Calculated properties

amorphous SiO2 with 4.1 OH per nm², reaction [C5H12O2Si]H* + RuO4 → [C5H12O2Si]ORuO2(OH)* at a full inhibitor layer of trimethoxy(propyl)silane (bound by Si(nPr)(OMe)3 + H* → SiC5H13O2* + CH4O; 2.8 per nm²), less one molecule per cell,, 1.45 nm² cell, gas at 10 Pa by transition-state theory on optB88-vdW//r2SCAN+rVV10 (remark: not checked against measurements; one patch of a glass that a learned potential made; the slab has a lower form; with estimated vibrations) → log10(net TOF / s⁻¹) at 150 °C, without competing reactions -2.2, log10(net TOF / s⁻¹) at 250 °C, without competing reactions -1.8, log10(net TOF / s⁻¹) at 350 °C, without competing reactions -1.6
clean Cu(111) surface, reaction Hf(NO3)4 → HfN4O12* (with its ring open) at a full inhibitor layer of aniline (bound by aniline → C6H6N* + ½ H2; 5.4 per nm²), less one molecule per cell,, 1.48 nm² supercell, gas pressure 10 Pa by transition-state theory on rev-vdW-DF2//r2SCAN+rVV10 (remark: not checked against measurements; from a constrained structure, not a true saddle; the product can fall back, so it assumes a further step that takes 1 s; the top may be a constrained point on the way into the layer; with estimated vibrations) → log10(net TOF / s⁻¹) at 150 °C, without competing reactions -21.2, log10(net TOF / s⁻¹) at 250 °C, without competing reactions -17.2, log10(net TOF / s⁻¹) at 350 °C, without competing reactions -15.3
amorphous HfO2 with 6.7 OH per nm², reaction Ti(NMe2)4 → Ti(NMe2)3* + NMe2* (Ti(NMe2)4 = tetrakis(dimethylamido)titanium), 1.19 nm² cell, gas at 10 Pa by transition-state theory on rev-vdW-DF2//r2SCAN+rVV10 (remark: this method missed its lab check on sticking probabilities; a lower path may exist; includes a rearrangement of the surface; one patch of a glass that a learned potential made; the product can fall back, so it assumes a further step that takes 1 s; with estimated vibrations) → log10(net TOF / s⁻¹) at 150 °C, without competing reactions -15.8, log10(net TOF / s⁻¹) at 250 °C, without competing reactions -16.4, log10(net TOF / s⁻¹) at 350 °C, without competing reactions -16.8, log10(net TOF / s⁻¹) at 450 °C, without competing reactions -17.1
amorphous Al<sub>2</sub>O<sub>3</sub> with 7.2 OH per 100 Å² of surface, reaction [CHO2]* + MoO2Cl2 → Cl* + [CHO2]MoO2Cl* at a full inhibitor layer of HCOOH (bound by HCOOH + OH* → CHO2* + H2O; 4.5 per nm²), 1.11 nm² supercell, gas pressure 10 Pa by transition-state theory on HSE06-D3(BJ)//r2SCAN+rVV10 (remark: not checked against measurements; an unconfirmed saddle; one patch of a glass that a learned potential made; other bonds change too; the product can fall back, so it assumes a further step that takes 1 s; the slab has a lower form; with estimated vibrations) → log10(net TOF / s⁻¹) at 250 °C, without competing reactions -8.0, log10(net TOF / s⁻¹) at 400 °C, without competing reactions -9.4, log10(net TOF / s⁻¹) at 550 °C, without competing reactions -10.2